AgCuBr$_2$ [R3m] by PBE → elastic constant C13 28.13 GPa, elastic constant C33 58.02 GPa, elastic constant C44 5.63 GPa, Poisson's ratio (Hill average) 0.403, longitudinal speed of sound in a polycrystal 2.895 km/s, transverse speed of sound in a polycrystal 1.168 km/s
NbAsP, (100) surface slab, approximately 8 Å thick, indexed in the ordered unit cell, with Sb on the outermost As sites by optB86b-vdW → density of states within about 0.2 eV of the Fermi level 0.472 states/eV per atom
NbSnS$_4$ [P2/m], neutral Vac$_{Sn}$, 24-atom supercell, referenced to the pure elements by PBE+D3(BJ) → defect formation energy 2.19 eV
(10-11)-oriented Cu$_4$Al surface [R-3m], d$_{slab}$ = 6.8 Å by PBEsol → mean distance to the nearest neighbour 2.455 Å, distance between the film's outermost nuclei 5.677 Å, shortest distance between two atoms 2.442 Å
HfTiSi$_4$ [Amm2], neutral Ti$_{Si}$ (site 1 of 4), 30-atom supercell, referenced to the pure elements by AM05 (remark: doubtful: it includes the strain energy of another functional's geometry) → defect formation energy -0.05 eV
Hf$_4$ZrSe$_{10}$ [C2/m], ultrathin sheet, thickness of 2 layers by HSE06@PBE → calculated smallest direct gap 1.823 eV
Ta2WMo2 [Fmmm], (010) surface, 9.1 Å film by r2SCAN → mean distance to the nearest neighbour 2.722 Å, distance between the film's outermost nuclei 6.970 Å, shortest distance between two atoms 2.685 Å
Mo3CrN4 [P-6m2] by r2SCAN (remark: doubtful) → density of states within about 0.2 eV of the Fermi level 0.510 states/eV per atom
(11-20)-oriented Mg$_2$ZnS$_3$ surface [P-3m1], d$_{slab}$ = 9.1 Å by HSE06@PBE → ionization energy 5.70 eV
Cd$_2$SeTe [P1], neutral O$_{i}$, 24-atom supercell, referenced to the pure elements by PBE (remark: doubtful: it includes the strain energy of another functional's geometry) → defect formation energy 0.10 eV
CdI2-type MgI$_2$ [P-3m1], ultrathin sheet, 1 monolayer by PBE+D3(BJ) → ionization energy 6.34 eV
HgCd$_2$SeTe$_2$ [I-4m2] by PBE → volume 34.3 Å³/atom
Ta2O5 [Cmmm] by LDA → calculated widest gap near the Fermi level 2.055 eV, calculated gap between filled and empty levels 2.055 eV; vs experiment: Ta2O5 (phase not stated): band gap 4.0 eV
Sn$_3$Ge$_4$Si$_3$ [P1], neutral Sn$_{Ge}$ (next to 2 Ge, 1 Si and 1 Sn), 30 atoms per supercell by r2SCAN0 → calculated widest gap near the Fermi level 1.534 eV, calculated gap between filled and empty levels 1.534 eV
SiP, As$_{P}$ (site 3 of 3) in a sheet, 1 in every 18 substituted by PBE (remark: doubtful) → ionization energy 5.75 eV
(100)-oriented CoNiB$_2$ surface [P2$_1$/m], d$_{slab}$ = 11.1 Å by LDA (remark: doubtful: it includes the strain energy of another functional's geometry) → surface energy 3.09 J/m2